Calculated properties

Task: estimate the r²SCAN+rVV10 result for Cu3VS3 (space group Cm).
Answer: net magnetic moment 0.01 μB/atom